crystal; space group; functional; bandgap (r2SCAN, SOC not included) [eV]
Al₂Te₅; C2/m, #12; r²SCAN; 1.19